SrMg9Ir2 (I41/amd) was studied in DFT (r2SCAN), where its modulus of the iridium nuclear quadrupole coupling e²Qq/h equals 130 MHz and its highest ν_NQR(Ir) equals 70.2 MHz. cubic CrFeNb2 (Fm-3m) was studied in DFT (r2SCAN), where its mean spins by Hirshfeld partitioning (Cr) equals 0.32 μB and its mean spins by Hirshfeld partitioning (Fe) equals 1.32 μB. the 2D heterostructure PbBi2Te4/WS2 was studied in HSE06 with a spin-orbit shift, where its calculated band gap E_g of WS2 equals 2.044 eV and its calculated band gap E_g of PbBi2Te4 equals 0.449 eV. Within r²SCAN + spin-orbit coupling, monoclinic MnSe3Zr (P2_1/m) is found to have an anisotropy constant K of 0.053 MJ/m³ and a MCA energy of 0.039 meV per magnetic atom. V on Cu's site in CuAlTe2 (I-42d) was studied in DD-RSH-CAM, where its (0/1+) donor level above the valence band equals 1.79 eV. Within r²SCAN+rVV10 with HSE06 band edges, the 2D heterostructure BiTeBr/PtSe2 is found to have a band offset CBM(BiTeBr) − CBM(PtSe2) of -1.540 eV. triclinic Cl6Fe (P-1) was studied in r²SCAN+U+rVV10, where its splitting between the top valence band and the next same-spin band equals 0.03 eV. Within r²SCAN shifted to the HSE06 gap, triclinic O8OsRbV2 (P-1) is found to have a calculated optical absorption onset relative to E_g of 0.07 eV, a photon energy at which the direct absorption coefficient reaches 10 μm⁻¹ of 2.43 eV, a direct-transition absorption coefficient α(589 nm) of 4.0 per μm and a η_max of an ideal 0.5 μm thick solar cell (direct transitions only) of 19.8 %. monoclinic Br3Cl4Rb8 (C2/m) was studied in r²SCAN+rVV10, where its electron DOS effective mass equals 0.71 m_0, its effective density of states in the conduction band at room temperature equals 1.5e+19 cm⁻³, its E(next same-spin CB) − E(lowest CB) equals 0.99 eV, its effective mass of holes equals 3.5 m_0, its hole density-of-states effective mass equals 3.5 m_0 and its effective density of states in the valence band at room temperature equals 1.7e+20 cm⁻³. Within r²SCAN+rVV10, triclinic Hg(CF3SO3)2·2H2O (P-1) is found to have an electric field gradient V_zz at Hg of -39.6 ×10²¹ V/m², a quadrupole asymmetry parameter for mercury of 0.15, a modulus of the mercury nuclear quadrupole coupling e²Qq/h of 371 MHz and a highest ν_NQR(Hg) of 186 MHz. Within r²SCAN+rVV10, KAlH4P4O14 (P-1) (at 300 K) is found to have a frequency ω at which the normalized cumulative κ_L of 100 nm grains reaches 90% of 318 cm-1. Within r²SCAN + spin-orbit coupling, rhombohedral Co6MoNi3Ti2 (R3m) is found to have a μ_orb of Mo (spins ∥ c) of 0.003 μB, an orbital moment of Mo for a-axis magnetisation of 0.000 μB and an orbital moment of Ni for a-axis magnetisation of 0.009 μB.